Calculated properties

Crystal	System	Theory	Remark	Initial-state In 1s core-level binding energy shift relative to the In average in the defect-free film [eV]	Initial-state contribution to the In 1s binding energy shift, referenced to the same atom with no defect present [eV]
amorphous form of InGaZnO$_4$	In atom (bonded to 6 O; 3.92 Å from the defect) at an O vacancy (charge +2; the missing O was bonded to 1 In and 3 Zn; nearest metals Zn at 2.0 Å, In at 2.2 Å, Zn at 2.4 Å, Zn at 2.7 Å and Zn at 3.3 Å)	r2SCAN meta-GGA	not checked against measurements; a learned potential made the glass; includes a lasting rearrangement of the glass; without the cell's charged background, about 0.2 eV higher per unit of positive charge; with the core hole its sign may differ	-0.15	0.08